First-principles data

monoclinic ZrO2(010) between TiN(001) electrodes with 5.5 more O per nm², O atom (bonded to 3 Zr at 2.09 to 2.11 Å; 2.8 Å from the defect's centre; 4.7 Å into the monoclinic ZrO2(010) from the electrode's outer plane) at interstitial O (4.3 Å into the monoclinic ZrO2(010) from the electrode's outer plane) in a stack | r2SCAN meta-GGA (remark: one small model of the interface; includes a wider rearrangement of the stack) | Bader atomic charge Q_B(O) in the electronic ground state: -1.32 e | electron gain Δn at the core-hole site (bands within ~1 eV of E_F): 0.00
AlAs in F-43m, Si on As's site at the As core of the 90° Shockley partial, Burgers vector 1/6⟨112⟩, line along ⟨110⟩, glide plane (111), core structure: glide set, with the double-period reconstruction, one defect per 16.1 Å of line | r2SCAN meta-GGA | nearest-neighbour distance of Si in the bulk, charge state -1: 2.40 Å | q_Löwdin(Si), bulk, defect charge -1: -0.43 e
amorphous HfO2 surface at a coverage of 6.7 F atoms per nm², surface Hf atom (bonded to 3 O and 3 F, and to O of the adsorbate; 2.6 Å below the adsorbate-free surface's top heavy atom) beside intact adsorbed HCOOH, adsorbed at an areal density of 0.84/nm² | PBEsol ΔSCF on r2SCAN+rVV10 geometries (remark: its lab check passed, but had no case like this; one small patch, and a learned potential made the glass; the surface is metastable, as it has a lower form; at best metastable, as a reacted form is lower; a bond of the surface opens; less sure for a transition metal in a compound) | Hf 4f7/2 chemical shift referenced to the substrate's own Hf 4f7/2 line: 0.61 eV
non-crystalline La2O3, reaction La-O + H2 → La-H + H-O of one molecule with one La-O bond, at one 2.39 Å bond selected for low transition-state and product energies, attacked La coordinated by 6 O, leaving O by 3 La, La–O–La angles of 105° and 106° to the breaking bond | PBE0-D3(BJ) on r2SCAN+rVV10 geometries (remark: a learned potential made the glass; the attacked bond doesn't fully break) | calculated electronic gap of the cell at k = 0 in the transition state (TS): 5.69 eV | calculated supercell band gap at Γ in the product state: 5.65 eV
bare Ru(0001) surface, C atom (bonded to 3 H and Si) of intact adsorbed SiMeCl3, adsorbed at an areal density of 0.99/nm² | PBEsol ΔSCF on r2SCAN+rVV10 geometries (remark: its lab check passed, but had no case like this; at best metastable, as a reacted form is lower) | BE(C 1s) relative to the Fermi edge with single-line experimental calibration: 284.64 eV
alpha-Al2O3 in R-3c, C on Al's site, net spin 1 μB at charge +2 and 0 μB at charge +1 | HSE06 hybrid DFT (remark: from an extrapolated curve; such values missed their lab check) | relaxation energy in charge state +2, from the equilibrium geometry of charge state +1: 1.20 eV | Huang-Rhys parameter for charge state +2, from the relaxed geometry of charge state +1: 18
gaseous SiH3(OSiMe3), name: (trimethylsiloxy)silane | G0W0@ωB97X-D3(BJ)//ωB97X-D3(BJ) | binding energy of the occupied level numbered 1 from the HOMO, degenerate sets counted once: 10.7 eV | binding energy of the occupied level numbered 2 from the HOMO, degenerate sets counted once: 11.9 eV | binding energy of the occupied level numbered 3 from the HOMO, degenerate sets counted once: 13.5 eV | binding energy of the occupied level numbered 4 from the HOMO, degenerate sets counted once: 13.6 eV | binding energy of the occupied level numbered 5 from the HOMO, degenerate sets counted once: 13.7 eV | binding energy of the occupied level numbered 6 from the HOMO, degenerate sets counted once: 14.2 eV
excess oxygen atom in a-Ti38B25N37, one structural model, bottleneck (highest saddle) of the easiest percolating pathway, distances to Ti: 1.82, 1.85, 1.91 Å | r2SCAN meta-GGA (remark: a learned potential made the glass) | O net atomic charge (Bader partitioning): -1.17 e | approximate partial molar volume of oxygen (per atom): 15.1 Å³ | maximum host-atom displacement (N atom): 0.75 Å